Simulation summary

1. Fr2KTaPo4 (I-42m, tetragonal): r2SCAN+rVV10 electrons per atom (filled shells, K 3p) 6.0, band centre from the valence band top (filled shells, K 3p) -14.03 eV, electrons per atom (filled shells, Ta 5d) 3.7, band centre from the valence band top (filled shells, Ta 5d) -1.65 eV, electrons per atom (filled shells, Po 6p) 4.7, band centre from the valence band top (filled shells, Po 6p) -1.25 eV